Calculated properties

## Sc2Rh4GaAl (space group P4/mmm, no. 123)
MACE-MPA-0 (machine-learned potential) results
remark: without LO-TO splitting
highest zone-center phonon frequency: 326 cm-1